Within MS-PBEl, indium-site aluminum (site 4 of 4) in AsIn₆P₅ in #25 (1 in 12) (remark: doubtful: it includes the strain energy of another functional's geometry) is found to have a substitution energy of -0.79 eV.